Q: What does r2SCAN+SOC give for AgMgInSe3 (space group Cm) (remark: The undoped crystal's own electrons and holes change the coefficient by 10 μV/K or more up to 10¹⁸ per cm³ at 600 K and up to 10¹⁹ at 900 K, and the second set's often at heavier doping and lower temperature too. Those values hang on the gap, and on giving electrons and holes the same relaxation time. r2SCAN usually makes a gap too narrow. HSE06 gives these bands a gap of 1.21 eV)?
A: The σ/τ at zero doping and T = 600 K is 0.0075 ×10¹⁸ per Ω m s and the σ/τ at zero doping and T = 900 K is 0.12 ×10¹⁸ per Ω m s.

Q: What does r2SCAN give for NaLa2TaO6 (space group #14) (at T = 300 K)?
A: The cubic anharmonic force as a percentage of the harmonic force at classical thermal displacements is 16, the percentage contribution of four-phonon processes to the scattering of heat-carrying phonons is 11 and the off-diagonal contribution to lattice thermal conductivity in percent is 19.

Q: What does r2SCAN+rVV10 give for Cd4Te3S (space group #25)?
A: The mean force-constant self-term for Cd is 80 N/m, the mean force-constant self-term for Te is 109 N/m and the mean force-constant self-term for S is 108 N/m.

Task: estimate the HSE06+SOC result for holes in K2Ni3S4 (space group #70).
Answer: S (900 K, doping 1e+18 cm⁻³) 737 uV/K, S (900 K, doping 1e+19 cm⁻³) 539 uV/K, S (900 K, doping 1e+20 cm⁻³) 340 uV/K and S (900 K, doping 1e+21 cm⁻³) 143 uV/K